When the (010) surface of GaAl2P2Sb (space group Cm) (8.0 Å film) is calculated with r2SCAN+SOC, the ionization energy is 5.54 eV.
We ran PBEsol on α-CaF$_{2}$ (3 1 1) (thickness t = 8.2 Å) and found that its ionization energy is 7.05 eV. When CaF2 (Fm-3m) is measured, the ionisation energy is 11.96 eV (printed as work function, counted from valence band top).
We ran r2SCAN+SOC on the (110) surface of RhBi2 (space group P-1) (9.7 Å film) and found that its ionization energy is 4.13 eV.
We ran r2SCAN on AlCuSe$_{2}$ (1 0 1) (space group P4$_{2}$/m, No. 84) (thickness t = 12.5 Å) and found that its ionization energy is 5.88 eV.